Simulation summary

Formula; Space group; Case; Theory; Energy relative to the unstrained cell [meV/atom]; Uniaxial stress, positive in tension [GPa]
ordered Mg0.5Zn0.5O; P3m1; +1.5% uniaxial strain along [0001]; PET-OMat-S (machine-learned potential); 1.083; 1.930